DFT results

- a (111) superlattice of perovskite BaTiO3 and BaZrO3, 2 and 2 cation planes in turn, stress-free, space group Cm: r2SCAN+rVV10 (remark: not checked against measurements) calculated VBM–CBM gap 2.74 eV